Computed values

Si substituting for Se in wurtzite MgSe [P63mc] (1 in 36) was studied in vdW-DF-C09, where its total spin moment per cell equals 2 μB and its highest spin magnetic moment among all atomic sites equals 1.099 μB.